Relaxed structures from a DFT study of interstitial H near the interface of amorphous Al2O3 on ZnO(11-20)

They can include metastable forms and reference structures, such as a clean host or a free molecule. Learned potentials proposed many of the starting structures, and made any amorphous part.

A periodic cell (Al50HO139Zn64, charge -1), relaxed in r2SCAN:
254
Lattice="11.2082 0 0 0 10.4233 0 0 0 24.4161" pbc="T T T"
Zn 7.524 2.732 0.276
O 3.916 7.192 0.521
O 9.629 1.769 0.601
O 7.524 4.678 0.628
O 7.543 10.098 0.595
Zn 9.531 10.236 0.62
Zn 3.796 5.196 0.654
Zn 1.854 2.655 0.827
O 1.844 4.652 0.788
Zn 1.98 7.95 0.819
O 1.968 9.855 0.767
O 3.766 2.104 0.857
O 9.445 7.325 0.861
Zn 7.612 7.994 0.857
Zn 3.712 0.103 0.971
Zn 9.271 5.302 0.987
O 6.717 2.122 2.15
Zn 6.625 5.224 2.228
Zn 6.712 0.166 2.318
Zn 10.328 2.54 2.272
O 4.721 4.667 2.285
Zn 4.81 7.825 2.281
O 4.87 9.813 2.329
O 10.371 9.791 2.341
O 1.013 1.977 2.391
Zn 4.873 2.706 2.411
O 10.388 4.537 2.364
O 1.107 7.199 2.439
O 6.661 7.217 2.351
Zn 1.02 10.417 2.351
Zn 1.008 5.25 2.513
Zn 10.465 7.841 2.463
Zn 7.597 2.628 3.847
O 3.89 1.958 3.925
O 9.448 1.96 3.917
O 7.568 4.599 3.878
O 3.891 7.204 3.903
O 7.599 9.788 3.876
Zn 2.016 2.566 3.986
O 2.016 4.543 4.006
Zn 3.86 5.231 3.962
Zn 9.439 5.167 4.01
O 9.464 7.144 3.995
Zn 2.032 7.838 4.047
Zn 7.602 7.805 3.975
O 2.019 9.804 3.958
Zn 3.894 10.401 3.967
Zn 9.462 10.409 3.972
O 6.692 1.934 5.474
Zn 10.409 2.542 5.535
Zn 4.83 2.565 5.55
O 4.811 4.542 5.537
Zn 6.679 5.169 5.529
O 4.836 9.743 5.548
Zn 6.7 10.379 5.532
O 1.068 1.923 5.576
O 10.419 4.518 5.578
Zn 1.072 5.155 5.629
O 1.078 7.131 5.613
O 6.681 7.143 5.58
Zn 4.821 7.771 5.559
Zn 10.415 7.757 5.606
O 10.415 9.735 5.561
Zn 1.07 10.373 5.583
O 3.891 1.897 7.143
Zn 7.634 2.514 7.1
O 7.632 4.491 7.119
O 7.635 9.704 7.132
O 9.495 1.878 7.157
Zn 2.027 2.528 7.173
O 2.027 4.503 7.223
Zn 3.887 5.141 7.16
Zn 9.498 5.112 7.213
O 3.893 7.116 7.182
O 9.485 7.089 7.212
Zn 2.024 7.739 7.223
Zn 7.622 7.731 7.197
O 2.025 9.713 7.177
Zn 3.891 10.343 7.159
Zn 9.5 10.324 7.206
O 6.719 1.86 8.742
Zn 4.866 2.514 8.718
Zn 6.705 5.106 8.721
O 1.11 1.885 8.809
Zn 10.443 2.475 8.752
O 4.835 4.491 8.778
O 10.449 4.45 8.825
Zn 1.097 5.097 8.842
O 6.697 7.079 8.848
Zn 4.836 7.722 8.789
Zn 10.447 7.703 8.794
O 4.843 9.691 8.764
O 10.439 9.677 8.833
Zn 1.085 10.331 8.779
Zn 6.715 10.304 8.753
O 1.105 7.075 8.858
O 3.947 1.886 10.35
Zn 2.094 2.535 10.35
Zn 7.696 2.47 10.298
O 7.673 4.446 10.305
Zn 3.889 5.115 10.347
O 7.675 9.628 10.342
Zn 3.881 10.324 10.334
O 9.539 1.782 10.393
O 9.531 7.025 10.425
Zn 2.064 7.716 10.412
Zn 7.673 7.668 10.417
O 2.025 9.678 10.382
O 2.02 4.517 10.509
Zn 9.548 5.037 10.454
O 3.936 7.091 10.469
Zn 9.548 10.215 10.499
Zn 10.55 2.352 11.925
Zn 6.833 5.077 11.942
O 4.91 9.724 11.941
O 1.233 1.784 12.025
O 6.789 1.794 12.014
Zn 4.902 2.424 11.952
O 4.931 4.453 11.992
Zn 10.429 7.606 12.043
Zn 6.812 10.189 12.008
O 10.506 4.318 12.108
Zn 4.874 7.73 12.051
Zn 1.146 10.214 12.059
Zn 1.132 5.107 12.208
O 1.18 7.161 12.224
O 10.481 9.589 12.207
O 6.691 7.031 12.303
O 7.967 4.116 13.162
O 9.219 6.497 13.241
O 8.03 9.262 13.211
O 2.631 9.456 13.204
O 3.699 1.629 13.331
O 9.293 1.533 13.425
Al 7.73 2.419 13.394
O 2.473 4.16 13.403
Al 4.064 4.92 13.447
Al 2.112 2.392 13.482
O 3.66 6.704 13.489
Al 2.235 7.809 13.523
Al 4.138 10.343 13.497
Al 9.615 4.802 13.634
Al 7.843 7.554 13.594
Al 9.575 9.941 13.886
O 0.65 2.78 14.403
O 0.265 5.521 14.377
O 5.459 9.994 14.529
O 11.07 0.257 14.619
Al 10.391 1.94 14.848
O 6.785 2 14.816
O 9.942 8.347 14.809
O 4.87 4.267 14.857
H 3.11 6.182 14.953
O 9.564 3.709 15.079
Al 11.139 7.067 15.129
O 1.356 8.134 15.077
Al 6.761 0.267 15.398
Al 1.173 4.237 15.356
O 7.532 7.366 15.365
O 8.528 10.364 15.543
Al 0.977 9.884 15.722
O 2.376 0.447 15.794
O 2.793 5.744 15.777
Al 6.169 3.225 15.946
O 2.435 3.182 16.107
Al 3.825 4.196 16.32
O 6.807 4.891 16.288
Al 9.003 7.886 16.271
O 4.982 7.742 16.445
Al 6.347 6.591 16.458
O 10.108 1.835 16.614
O 10.318 6.724 16.652
Al 9.904 3.586 16.821
Al 3.115 1.584 16.926
O 4.681 2.688 16.9
O 0.273 4.424 16.902
O 6.325 0.116 17.098
Al 9.426 0.213 17.11
Al 3.502 6.836 17.182
O 11.064 9.748 17.223
O 7.286 2.782 17.356
O 4.489 5.378 17.572
O 8.688 8.813 17.713
Al 5.033 9.211 17.687
O 1.754 6.838 17.816
O 3.917 0.125 17.903
Al 7.374 4.605 17.96
Al 0.162 5.957 18.018
O 7.166 6.595 18.061
O 9.14 4.469 18.177
Al 7.011 1.308 18.259
O 2.135 1.65 18.528
O 3.872 7.979 18.546
O 8.657 0.77 18.641
Al 7.576 8.11 18.909
Al 11.072 9.067 18.885
O 2.751 4.192 18.996
Al 4.473 4.512 19.143
Al 1.289 3.099 19.179
O 10.668 7.342 19.16
O 6.147 9.15 19.179
Al 2.814 0.181 19.253
O 6.225 4.17 19.276
Al 2.327 7.708 19.251
O 1.598 9.295 19.346
O 10.831 2.425 19.381
O 0.34 4.788 19.421
Al 9.93 3.99 19.773
O 6.265 1.51 19.946
Al 9.663 1.295 20.118
O 10.354 9.979 20.215
O 8.613 2.804 20.325
O 8.141 7.763 20.526
Al 5.714 10.294 20.489
Al 6.95 3.159 20.584
O 2.158 6.662 20.561
Al 9.78 6.987 20.692
O 3.909 10.332 20.697
Al 2.321 4.831 20.772
O 4.181 4.759 20.877
O 9.447 5.259 20.946
O 1.696 3.092 20.953
O 6.865 4.426 21.843
O 11.023 7.674 21.797
O 6.646 9.687 21.858
O 1.363 0.187 22.047
O 10.13 1.206 21.986
Al 10.859 9.953 21.981
Al 7.092 7.823 22.15
Al 5.286 5.121 22.183
O 5.446 6.881 22.163
Al 1.582 7.13 22.213
Al 1.613 1.989 22.262
O 1.819 5.309 22.445
Al 3.119 10.146 22.384
Al 8.635 4.974 22.571
O 2.915 8.308 22.558
O 3.279 1.611 22.738
O 8.477 6.836 22.799
O 8.766 3.309 23.099
Al 10.097 2.288 23.398
Al 4.564 7.96 23.434
O 0.646 2.776 23.549
O 4.613 4.198 23.549
O 10.133 9.26 23.457
O 6.11 1.61 23.602
O 10.272 5.348 23.626
Al 10.196 7.405 23.591
O 4.506 9.843 23.589
Al 6.346 10.202 23.625
Al 4.539 2.422 23.694
Al 0.81 5.127 23.837
O 6.376 8.282 23.827
O 0.84 7.031 23.957

A periodic cell (Al50HO139Zn64, charge +1), relaxed in r2SCAN:
254
Lattice="11.2082 0 0 0 10.4233 0 0 0 24.4161" pbc="T T T"
Zn 7.533 2.713 0.252
O 3.94 7.177 0.519
O 9.662 1.75 0.593
Zn 3.821 5.178 0.628
O 7.567 10.07 0.597
Zn 9.555 10.217 0.598
O 7.549 4.628 0.686
Zn 1.87 2.631 0.804
O 1.869 4.632 0.778
Zn 1.995 7.929 0.788
Zn 7.636 7.952 0.828
O 1.999 9.829 0.799
Zn 3.744 0.085 0.939
O 3.784 2.089 0.852
Zn 9.302 5.266 0.948
O 9.468 7.295 0.851
O 6.725 2.094 2.178
Zn 6.637 5.216 2.24
Zn 6.732 0.141 2.301
Zn 10.344 2.532 2.251
O 4.733 4.658 2.286
Zn 4.828 7.815 2.254
O 4.883 9.802 2.333
O 10.388 9.779 2.343
Zn 1.033 10.41 2.345
O 1.032 1.972 2.389
Zn 4.888 2.695 2.39
O 10.409 4.527 2.368
O 1.125 7.188 2.438
O 6.68 7.21 2.355
Zn 10.483 7.826 2.435
Zn 1.032 5.238 2.481
Zn 7.617 2.627 3.836
O 3.905 1.965 3.931
O 9.471 1.962 3.92
O 7.589 4.597 3.902
Zn 3.873 5.235 3.943
O 3.912 7.209 3.904
O 7.617 9.789 3.889
Zn 3.908 10.406 3.946
Zn 2.032 2.572 3.966
O 2.03 4.55 4.005
Zn 9.459 5.171 3.987
O 9.486 7.149 3.995
Zn 2.051 7.842 4.022
Zn 7.624 7.806 3.96
O 2.035 9.807 3.971
Zn 9.48 10.411 3.954
O 6.713 1.949 5.487
Zn 4.852 2.582 5.533
Zn 10.431 2.559 5.52
O 4.827 4.559 5.535
Zn 6.695 5.186 5.525
Zn 4.844 7.79 5.539
O 4.85 9.761 5.545
Zn 6.714 10.394 5.523
O 1.089 1.941 5.578
O 10.436 4.535 5.578
Zn 1.085 5.173 5.609
O 1.1 7.149 5.612
O 6.702 7.16 5.586
Zn 10.438 7.774 5.587
O 10.431 9.752 5.564
Zn 1.084 10.391 5.574
O 3.915 1.923 7.138
Zn 7.661 2.538 7.095
O 7.65 4.514 7.12
Zn 3.902 5.165 7.146
O 7.652 9.728 7.132
Zn 3.906 10.369 7.144
O 9.521 1.903 7.155
Zn 2.051 2.553 7.165
O 2.045 4.527 7.21
Zn 9.515 5.136 7.203
O 3.916 7.14 7.173
O 9.509 7.113 7.203
Zn 2.048 7.766 7.21
Zn 7.648 7.756 7.192
O 2.042 9.738 7.174
Zn 9.515 10.349 7.199
O 6.747 1.884 8.737
Zn 4.895 2.536 8.711
Zn 6.727 5.13 8.72
O 4.863 9.716 8.744
O 1.138 1.911 8.801
Zn 10.47 2.499 8.752
O 4.857 4.514 8.756
O 10.467 4.474 8.81
Zn 1.113 5.117 8.829
O 1.128 7.096 8.84
O 6.723 7.103 8.842
Zn 4.864 7.748 8.776
Zn 10.47 7.728 8.786
O 10.458 9.7 8.82
Zn 6.734 10.328 8.755
Zn 1.102 10.357 8.776
O 3.975 1.902 10.328
Zn 7.73 2.482 10.303
O 7.7 4.459 10.282
Zn 3.913 5.123 10.338
O 7.696 9.646 10.327
Zn 3.902 10.339 10.325
O 9.574 1.795 10.38
Zn 2.119 2.543 10.362
O 9.555 7.04 10.397
O 3.959 7.099 10.433
Zn 2.087 7.729 10.403
Zn 7.697 7.688 10.426
O 2.049 9.689 10.356
O 2.047 4.527 10.47
Zn 9.571 5.051 10.456
Zn 9.569 10.225 10.503
Zn 10.588 2.344 11.936
Zn 6.867 5.073 11.94
O 4.937 9.714 11.898
O 1.273 1.776 12.014
O 6.816 1.793 11.988
Zn 4.931 2.422 11.95
O 4.966 4.455 11.952
Zn 10.449 7.6 12.042
Zn 4.887 7.727 12.04
Zn 6.833 10.186 12.023
O 10.542 4.317 12.07
Zn 1.181 10.214 12.061
Zn 1.164 5.094 12.202
O 6.718 7.035 12.247
O 1.206 7.152 12.182
O 10.523 9.582 12.169
O 8.011 4.099 13.119
O 9.231 6.474 13.177
O 8.085 9.234 13.152
O 2.673 9.43 13.153
O 3.735 1.611 13.298
O 2.513 4.139 13.336
O 9.323 1.522 13.389
Al 7.763 2.409 13.379
Al 4.094 4.91 13.416
O 3.688 6.694 13.434
Al 2.151 2.376 13.502
Al 2.259 7.793 13.494
Al 4.169 10.328 13.475
Al 9.653 4.794 13.615
Al 7.871 7.539 13.566
Al 9.604 9.919 13.875
O 0.288 5.517 14.346
O 0.655 2.785 14.358
O 5.533 9.975 14.451
O 11.106 0.242 14.581
Al 10.413 1.924 14.826
O 6.81 1.99 14.789
O 4.902 4.262 14.819
O 9.965 8.312 14.777
H 3.128 6.167 14.928
O 1.39 8.129 15.044
O 9.585 3.697 15.057
Al 11.183 7.058 15.131
Al 1.182 4.226 15.343
O 7.552 7.34 15.325
Al 6.795 0.259 15.376
O 8.562 10.353 15.498
O 2.42 0.448 15.713
O 2.806 5.728 15.743
Al 1.013 9.882 15.699
Al 6.202 3.21 15.932
O 2.469 3.158 16.022
Al 9.021 7.845 16.25
Al 3.851 4.181 16.281
O 6.837 4.875 16.263
Al 6.363 6.572 16.432
O 5.002 7.731 16.41
O 10.134 1.812 16.586
O 10.347 6.701 16.634
Al 9.925 3.563 16.805
Al 3.15 1.563 16.884
O 4.703 2.672 16.86
O 0.3 4.401 16.886
O 6.35 0.102 17.067
Al 9.452 0.185 17.087
Al 3.529 6.821 17.16
O 11.104 9.736 17.193
O 7.316 2.764 17.334
O 4.518 5.362 17.532
O 8.716 8.804 17.672
Al 5.061 9.189 17.669
O 1.784 6.828 17.791
O 3.932 0.096 17.855
Al 7.406 4.598 17.937
Al 0.195 5.943 18.007
O 7.204 6.591 18.023
Al 7.041 1.288 18.238
O 9.169 4.455 18.157
O 2.163 1.636 18.477
O 3.911 7.954 18.528
O 8.687 0.751 18.617
Al 7.611 8.103 18.886
Al 11.113 9.06 18.866
O 2.779 4.176 18.958
Al 1.32 3.079 19.15
Al 4.499 4.501 19.114
O 10.701 7.335 19.134
Al 2.846 0.173 19.22
O 6.253 4.163 19.247
Al 2.363 7.694 19.232
O 6.181 9.144 19.155
O 1.635 9.284 19.324
O 10.859 2.409 19.353
O 0.373 4.773 19.406
Al 9.961 3.973 19.752
O 6.295 1.496 19.922
Al 9.692 1.28 20.096
O 10.387 9.966 20.199
O 8.645 2.791 20.312
O 2.182 6.648 20.54
O 8.17 7.747 20.507
Al 5.746 10.281 20.47
Al 6.976 3.146 20.551
Al 2.342 4.814 20.741
Al 9.814 6.975 20.66
O 3.937 10.323 20.67
O 4.204 4.739 20.85
O 1.73 3.067 20.924
O 9.477 5.249 20.92
O 6.889 4.405 21.821
O 11.044 7.65 21.785
O 6.665 9.669 21.849
O 1.388 0.171 22.041
O 10.156 1.193 21.975
Al 10.883 9.938 21.968
Al 7.114 7.802 22.13
Al 1.639 1.975 22.24
Al 5.307 5.101 22.156
O 5.467 6.862 22.153
Al 1.607 7.108 22.193
O 1.85 5.287 22.423
Al 3.146 10.13 22.354
Al 8.658 4.956 22.526
O 2.937 8.291 22.551
O 3.303 1.594 22.731
O 8.487 6.808 22.796
O 8.784 3.304 23.105
Al 10.118 2.277 23.382
Al 4.584 7.939 23.418
O 10.162 9.237 23.449
O 0.672 2.775 23.533
O 4.644 4.182 23.538
O 6.132 1.588 23.623
O 10.299 5.327 23.608
Al 10.222 7.378 23.569
O 4.526 9.827 23.58
Al 6.37 10.178 23.615
Al 4.561 2.406 23.683
Al 0.838 5.089 23.808
O 6.394 8.263 23.819
O 0.865 7.002 23.944

A periodic cell (Al50HO139Zn64, charge +1), relaxed in r2SCAN:
254
Lattice="11.2082 0 0 0 10.4233 0 0 0 24.4161" pbc="T T T"
Zn 7.532 2.72 0.257
O 3.942 7.178 0.508
O 9.704 1.755 0.57
Zn 3.833 5.18 0.611
O 7.577 10.07 0.596
Zn 9.571 10.22 0.585
O 1.876 4.626 0.732
O 7.555 4.633 0.681
O 3.797 2.1 0.847
Zn 1.882 2.64 0.795
O 9.478 7.289 0.824
Zn 1.987 7.922 0.762
Zn 7.644 7.948 0.823
O 2.003 9.829 0.779
Zn 9.316 5.261 0.93
Zn 3.745 0.092 0.954
O 6.735 2.093 2.176
Zn 6.646 5.215 2.245
Zn 6.74 0.137 2.31
Zn 10.354 2.526 2.254
O 4.736 4.658 2.274
O 6.686 7.211 2.348
Zn 4.83 7.812 2.256
O 4.886 9.803 2.338
O 10.39 9.776 2.336
Zn 1.041 10.4 2.34
O 1.047 1.967 2.372
Zn 4.895 2.693 2.404
O 10.415 4.524 2.355
O 1.129 7.186 2.419
Zn 10.483 7.82 2.424
Zn 1.043 5.234 2.451
Zn 7.623 2.619 3.849
O 3.91 1.96 3.939
O 9.481 1.956 3.92
O 7.589 4.591 3.905
Zn 3.874 5.224 3.947
O 3.913 7.201 3.899
O 7.62 9.784 3.895
Zn 2.031 2.563 3.976
O 2.025 4.545 3.987
Zn 9.465 5.161 3.986
O 9.491 7.142 3.984
Zn 2.048 7.83 4.019
Zn 7.626 7.799 3.964
O 2.033 9.801 3.972
Zn 3.909 10.399 3.964
Zn 9.488 10.401 3.961
O 6.713 1.941 5.493
Zn 10.433 2.545 5.54
O 4.818 4.55 5.545
Zn 6.691 5.173 5.537
Zn 4.838 7.777 5.549
Zn 6.711 10.383 5.535
O 1.097 1.931 5.591
Zn 4.846 2.569 5.561
O 10.432 4.523 5.578
Zn 1.087 5.157 5.61
O 1.103 7.137 5.61
O 6.7 7.15 5.581
Zn 10.438 7.761 5.589
O 10.431 9.742 5.573
O 4.843 9.753 5.566
Zn 1.089 10.377 5.593
Zn 7.657 2.522 7.115
O 7.639 4.5 7.133
O 7.646 9.714 7.141
O 3.914 1.91 7.168
O 9.523 1.888 7.174
Zn 2.043 2.533 7.207
O 2.032 4.511 7.216
Zn 3.895 5.145 7.175
Zn 9.51 5.117 7.213
O 3.909 7.124 7.173
O 9.508 7.098 7.199
Zn 2.038 7.744 7.227
Zn 7.644 7.738 7.197
O 2.033 9.723 7.2
Zn 9.514 10.332 7.219
Zn 3.901 10.354 7.179
O 6.74 1.867 8.749
Zn 6.703 5.109 8.738
O 1.141 1.89 8.849
Zn 4.878 2.514 8.767
Zn 10.468 2.472 8.789
O 4.832 4.495 8.796
O 10.45 4.451 8.822
Zn 1.103 5.09 8.848
O 6.71 7.085 8.83
Zn 4.848 7.73 8.788
Zn 10.463 7.706 8.794
O 4.842 9.706 8.793
O 10.448 9.682 8.845
Zn 1.098 10.333 8.818
Zn 6.72 10.309 8.764
O 1.124 7.074 8.856
Zn 7.727 2.469 10.32
O 7.653 4.445 10.316
O 7.692 9.612 10.329
O 9.578 1.775 10.423
O 3.966 1.884 10.388
Zn 3.896 5.099 10.401
O 9.541 7.01 10.388
O 3.941 7.083 10.427
Zn 7.675 7.641 10.436
Zn 2.069 7.709 10.443
O 2.01 9.674 10.423
Zn 3.87 10.323 10.385
Zn 2.094 2.487 10.466
O 2.029 4.481 10.483
Zn 9.532 5.02 10.469
Zn 9.564 10.204 10.539
O 6.773 1.784 11.972
Zn 10.613 2.316 11.998
Zn 4.871 2.44 12.038
Zn 6.798 5.049 11.986
Zn 10.439 7.542 12.039
O 4.902 9.711 11.979
Zn 6.8 10.184 11.965
O 1.297 1.742 12.143
O 10.492 4.291 12.077
O 4.881 4.472 12.064
Zn 4.859 7.705 12.052
Zn 1.121 5.037 12.182
O 6.717 7.035 12.21
O 1.186 7.09 12.199
O 10.438 9.516 12.238
Zn 1.119 10.189 12.15
O 7.956 4.076 13.159
O 9.198 6.463 13.175
O 2.594 9.362 13.221
O 7.923 9.273 13.267
O 9.275 1.502 13.397
O 3.734 1.571 13.396
Al 7.713 2.376 13.377
O 2.436 4.164 13.409
O 3.718 6.766 13.426
Al 3.997 5.001 13.546
Al 4.078 10.268 13.536
Al 9.623 4.77 13.642
Al 7.835 7.521 13.587
Al 2.203 7.701 13.564
Al 2.164 2.365 13.743
Al 9.503 9.879 13.957
O 0.547 2.824 14.357
O 0.15 5.526 14.36
O 11.049 0.189 14.604
O 5.35 9.765 14.632
O 6.646 1.886 14.714
Al 10.358 1.891 14.833
O 4.919 4.259 14.856
O 9.696 8.262 14.92
O 9.506 3.663 15.094
O 1.229 8.069 15.059
Al 1.261 4.332 15.249
Al 10.969 7.049 15.156
Al 6.747 0.168 15.338
O 7.346 7.168 15.259
H 5.052 8.384 15.38
O 8.519 0.045 15.518
O 2.434 0.315 15.716
O 2.517 2.96 15.731
O 2.703 5.532 15.731
Al 0.974 9.822 15.701
Al 6.099 3.13 15.876
Al 3.753 4.147 16.243
O 4.899 7.766 16.181
O 6.886 4.715 16.347
Al 8.721 7.595 16.437
Al 6.217 6.358 16.454
O 10.192 1.787 16.617
O 10.196 6.561 16.675
Al 3.126 1.503 16.841
Al 10.072 3.541 16.76
O 4.628 2.709 16.93
O 0.421 4.364 16.877
Al 3.326 6.732 16.947
O 6.322 10.351 17.044
Al 9.473 0.15 17.079
O 7.218 2.484 17.249
O 11.148 9.74 17.211
O 4.641 5.489 17.384
O 1.7 6.877 17.736
O 8.806 8.872 17.68
Al 5.019 9.187 17.709
O 7.271 6.926 17.766
O 3.929 0.114 17.899
Al 7.49 4.115 17.862
Al 0.167 5.934 17.983
O 9.204 4.301 18.121
Al 7 1.086 18.261
O 3.905 7.878 18.328
O 2.135 1.654 18.408
O 8.682 0.72 18.641
O 2.828 4.237 18.77
Al 7.63 8.256 18.875
Al 11.109 9.04 18.853
Al 4.561 4.53 18.973
Al 1.337 3.116 19.073
O 10.685 7.318 19.128
Al 2.392 7.706 19.149
Al 2.803 0.22 19.233
O 6.305 4.124 19.171
O 6.139 9.203 19.202
O 1.654 9.281 19.312
O 10.901 2.398 19.422
O 0.393 4.769 19.382
Al 9.982 3.946 19.756
O 6.277 1.483 19.934
Al 9.695 1.264 20.095
O 10.406 9.955 20.199
O 8.635 2.782 20.286
Al 6.969 3.128 20.545
O 2.232 6.679 20.48
O 8.146 7.766 20.476
Al 5.697 10.311 20.534
Al 9.787 6.978 20.65
O 4.25 4.771 20.718
Al 2.392 4.853 20.658
O 3.897 10.347 20.684
O 1.867 3.086 20.823
O 9.473 5.24 20.886
O 6.876 4.411 21.779
O 11.046 7.628 21.76
O 6.661 9.681 21.863
O 1.381 0.225 22.018
O 10.118 1.185 21.971
Al 10.888 9.958 21.963
Al 5.292 5.114 22.094
O 5.453 6.876 22.129
Al 1.612 7.109 22.147
Al 7.105 7.809 22.119
Al 1.672 2.034 22.179
O 1.859 5.288 22.342
Al 3.119 10.146 22.377
Al 8.659 4.959 22.501
O 2.925 8.305 22.539
O 3.302 1.613 22.734
O 8.493 6.812 22.749
O 8.766 3.307 23.085
Al 10.116 2.294 23.356
O 0.67 2.85 23.444
Al 4.579 7.946 23.413
O 10.193 9.23 23.44
O 4.622 4.195 23.476
Al 10.247 7.367 23.547
O 6.134 1.593 23.618
O 10.301 5.323 23.571
O 4.522 9.833 23.579
Al 6.37 10.18 23.629
Al 4.567 2.42 23.677
Al 0.848 5.045 23.737
O 6.394 8.257 23.814
O 0.885 6.975 23.906
